DFT results

Task: estimate the PET-OMAD-S (machine-learned potential) result for Cd₃SSe₂ (Pm, no. 6).
Answer: formation energy -0.58 eV per atom

Task: estimate the PET-OMat-S (machine-learned potential) result for In₃S₄ (P4̄3m, no. 215).
Answer: formation energy -0.48 eV per atom

Q: What does rVV10 give for CuSbSn (I4mm, no. 107)?
A: The formation energy is 0.17 eV per atom.

Task: estimate the MACE-MPA-0 (machine-learned potential) result for ordered Ba₀.₅Sr₀.₅BiO₃ (Cm, no. 8).
Answer: formation energy -1.98 eV per atom

Task: estimate the rVV10 result for C₁₇H₁₅NO₄ (P1, no. 1) (remark: doubtful: the cell isn't fully relaxed).
Answer: formation energy -0.19 eV per atom

Q: What does OFR2 give for InLaO₆Pt (P312, no. 149)?
A: The formation energy is -1.60 eV per atom.

Q: What does SOGGA11 give for CdPb₃Sn₂Te₆ (C2/m, no. 12)?
A: The formation energy is -0.45 eV per atom.

Task: estimate the r²SCAN result for CGaW₂ (R3m, no. 160).
Answer: formation energy 0.08 eV per atom

Task: estimate the r2SCAN+D3(BJ) result for C₁₀H₈N₂O₂ (P2₁/c, no. 14) (remark: doubtful: it includes the strain energy of another functional's geometry).
Answer: formation energy -0.20 eV per atom

Q: What does r²SCAN give for Sr2UNiO6 (Fm-3m)?
A: The formation energy is -2.91 eV per atom.

Q: What does GGA-PBEsol give for Y5Se4S (I4/mmm)?
A: The formation energy is -1.91 eV per atom.

Task: estimate the optB86b-vdW result for AgAlHfPd (P4̄3m, no. 215) (remark: doubtful: it includes the strain energy of another functional's geometry).
Answer: formation energy -0.48 eV per atom

Q: What does PET-OMat-S (machine-learned potential) give for ordered In₀.₅Ga₀.₅P₀.₅As₀.₂₅Sb₀.₂₅ (C2, no. 5)?
A: The formation energy is -0.22 eV per atom.

Q: What does HSE give for NiMoCl6 (R-3)?
A: The formation energy is -1.00 eV per atom.

Q: What does HSE give for Al₆Nb (C2/m, no. 12)?
A: The formation energy is -0.13 eV per atom.

Q: What does GGA-PBEsol give for Hf₂N₆W₃Zr (P6̄2m, no. 189)?
A: The formation energy is -1.10 eV per atom.

Q: What does DFT-LDA give for C₁₆H₄Cl₄N₄ (P1̄, no. 2) (remark: doubtful: it includes the strain energy of another functional's geometry)?
A: The formation energy is 0.06 eV per atom.

Task: estimate the WC result for Ag₂S₂SiTe₂Zn (C2, no. 5) (remark: doubtful: it includes the strain energy of another functional's geometry).
Answer: formation energy -0.26 eV per atom

Q: What does r²SCAN give for SrLaRu2Ge2 (P4mm)?
A: The formation energy is -0.63 eV per atom.

Q: What does HSE give for HgPbSTe (I4̄m2, no. 119)?
A: The formation energy is -0.19 eV per atom.

Q: What does GGA-PBEsol give for Ag₂AlCuSc₄ (R3̄m, no. 166)?
A: The formation energy is -0.32 eV per atom.

Task: estimate the GGA-PBEsol result for Hg₅Te₇Zn₂ (R3̄m, no. 166).
Answer: formation energy -0.08 eV per atom

Task: estimate the vdW-DF3-opt2 result for HfN₂SiTi₄ (P6̄m2, no. 187).
Answer: formation energy -1.20 eV per atom

Task: estimate the MACE-MPA-0 (machine-learned potential) result for La2NiCuSi4 (Amm2).
Answer: formation energy -0.73 eV per atom